Within PET-OMAD-S (machine-learned potential), hexagonal CN (space group P-6m2, No. 187) is found to have an energy relative to the Pnnm structure of 2941 meV/atom.